Computed values

compound	system	functional	remark	result
reaction MoO2Cl2(g) + H2(g) → Mo(s) + O2(g) + 2 HCl(g)	-	ωB97M-V with measured sublimation enthalpies	this method missed its lab check	change in enthalpy on reaction, ΔH, at 298 K 3.74 eV
silver at the coincidence-lattice interface between Cu(111) and the N-terminated (000-1) face of wurtzite-structure AlN	solute at its lowest-energy site, one per 0.72 nm², with AlN strained -2.2% and -2.2% to fit a 13:9 surface-cell match at 13.9° rotation	DFT (r2SCAN)	an idealized interface, with no sites tried inside the AlN	nearest Cu neighbor distance of the Ag solute 2.62 Å; Ag solute charge from Bader analysis -0.02 e; Hirshfeld spin moment of the Ag solute 0.00 μB; V_Vor(Ag solute) 16.1 Å^3